DFT results

Crystal, Symmetry, Theory, Result
CaMgCl4, P2/m, r2SCAN+rVV10 shifted to the HSE06 gap, "refractive index nearly perpendicular to (100) at a wavelength of 589 nm 1.68; nb(589 nm) 1.72; refractive index (589 nm, 4° from c) 1.73"
LiPbPuBr₆, "P3̄1c, No. 163", r2SCAN+rVV10 shifted to the HSE06 gap, refractive index perpendicular to the c axis at 589 nm 1.94; nc(589 nm) 1.92
alpha-RuP₄, -, r2SCAN shifted to the HSE06 gap, "principal refractive index at 589 nm (32° from a) 4.08; refractive index (589 nm, 42° from c) 4.36; nb(589 nm) 4.47"
CsPaI6, R-3m, r2SCAN+rVV10 shifted to the HSE06 gap, refractive index perpendicular to the c axis at 589 nm 2.26; nc(589 nm) 2.27
CdBeTe₂, "Pna2₁, No. 33", r2SCAN shifted to the HSE06 gap with spin–orbit coupling, RI at 589 nm (along a) 2.84; nb(589 nm) 2.92; nc(589 nm) 2.92
C₄H₈B₈N₂, "C2/c, No. 15", r2SCAN+rVV10 shifted to the HSE06 gap, "nb(589 nm) 1.72; n (λ = 589 nm, E nearly ⊥ ab) 1.73; principal refractive index at 589 nm (9° from a) 2.05"
Y₂PoO₂, "I4/mmm, No. 139", r2SCAN shifted to the HSE06 gap, refractive index perpendicular to the c axis at 589 nm 3.25; nc(589 nm) 2.60
SrCaZnSbAs, "Cmc2₁, No. 36", r2SCAN+rVV10 shifted to the HSE06 gap, RI at 589 nm (along a) 4.14; nb(589 nm) 3.72; nc(589 nm) 3.72
Cs₂ScF₅, "P4/mmm, No. 123", r2SCAN shifted to the HSE06 gap, refractive index perpendicular to the c axis at 589 nm 1.47; nc(589 nm) 1.45
Ti2Pt2GaBi, I-42d, r2SCAN shifted to the HSE06 gap, refractive index perpendicular to the c axis at 589 nm 6.55; nc(589 nm) 6.95
RbFeCl₃, "C2/c, No. 15", r2SCAN+U shifted to the HSE06 gap, "RI (λ = 589 nm, close to the ac-plane normal) 1.74; principal refractive index at 589 nm (18° from a) 1.75; refractive index (589 nm, 15° from c) 1.79"
CaHf15O31, P1, r2SCAN shifted to the HSE06 gap, "principal refractive index at 589 nm (37° from a) 2.09; refractive index (589 nm, 17° from c) 2.10; n(589 nm) at 37° from the b axis 2.14"
AgVF₅, "C2/c, No. 15", r2SCAN+U shifted to the HSE06 gap, "refractive index (589 nm, 8° from c) 1.62; refractive index nearly perpendicular to (100) at a wavelength of 589 nm 1.76; nb(589 nm) 2.12"
C₁₆H₁₄O₄, "P1̄, No. 2", r2SCAN+rVV10 shifted to the HSE06 gap, "refractive index (589 nm, 27° from c) 1.61; principal refractive index at 589 nm (37° from a) 2.04; n(589 nm) at 34° from the b axis 2.18"
BiCrPaO₅, "C2/c, No. 15", r2SCAN+U shifted to the HSE06 gap, "refractive index nearly perpendicular to (100) at a wavelength of 589 nm 1.75; refractive index (589 nm, 4° from c) 1.90; nb(589 nm) 2.42"
K₂Ni(H₂P₂O₇)₂·2H₂O, "P1̄, No. 2", r2SCAN+U shifted to the HSE06 gap, "principal refractive index at 589 nm (44° from a) 1.52; n(589 nm) at 50° from the b axis 1.53; refractive index (589 nm, 26° from c) 1.57"
CaAg₂SiF₈, "P2/m, No. 10", r2SCAN shifted to the HSE06 gap, "principal refractive index at 589 nm (43° from a) 1.49; refractive index (589 nm, 46° from c) 1.51; nb(589 nm) 1.53"
C₁₄H₁₄BrFO, "P1, No. 1", r2SCAN+rVV10 shifted to the HSE06 gap, "principal refractive index at 589 nm (52° from a) 1.62; refractive index (589 nm, 26° from c) 1.80; n(589 nm) at 35° from the b axis 2.01"
MgV₄O₁₀, "Pm, No. 6", r2SCAN+U shifted to the HSE06 gap, "refractive index (589 nm, 21° from c) 2.29; n(589 nm) at 3° from the b axis 2.35; principal refractive index at 589 nm (19° from a) 2.59"
KAgTeCl₆, "P312, No. 149", r2SCAN+rVV10 shifted to the HSE06 gap, refractive index perpendicular to the c axis at 589 nm 2.06; nc(589 nm) 1.99
BaTi2TeO8, C2/m, r2SCAN shifted to the HSE06 gap, "nb(589 nm) 1.80; refractive index nearly perpendicular to (100) at a wavelength of 589 nm 1.81; refractive index (589 nm, 9° from c) 1.96"
CdGa₂Te₂Se₂, "C2, No. 5", r2SCAN+rVV10 shifted to the HSE06 gap, "nb(589 nm) 3.08; principal refractive index at 589 nm (65° from a) 3.15; refractive index (589 nm, 22° from c) 3.20"
KO₄H₄F, "Pbca, No. 61", r2SCAN shifted to the HSE06 gap, RI at 589 nm (along a) 1.47; nb(589 nm) 1.50; nc(589 nm) 1.42
BiInS3, Ama2, r2SCAN+rVV10 shifted to the HSE06 gap, RI at 589 nm (along a) 3.35; nb(589 nm) 3.39; nc(589 nm) 3.22